monoclinic zirconium oxide, Y_Zr-H_i, charge +1, spin 1/2, about C1 symmetry, nucleus: Zr with 7 O at 2.08 to 2.19 Å, 2.08 Å from the atom with the most spin | PBEsol on HSE06 geometries (remark: a lower, rearranged state exists; the isotropic part lacks core polarization) | axial hyperfine parameter b of ⁹¹Zr (defined by A∥ = a + 2b): -0.54 MHz